orthorhombic aluminum boride (Al2B5) [No. 65] | r2SCAN | density 2.90 g/cc | energy above the convex hull of competing phases 35 meV/atom | E_coh per atom 5.48 eV/atom | density of states at the Fermi level 0.14 per eV per atom
trigonal intermetallic Fe6CoIrPt(11-20) [No. 164] | r2SCAN | workfunction 4.90 eV
MgW2O6 [Pbcn] | r2SCAN+U | density 8.05 g/cc | energy above the convex hull of competing phases 30 meV/atom
orthorhombic intermetallic YThCo3 [No. 71] | r2SCAN | shear modulus G 22 GPa | Young's modulus E 62 GPa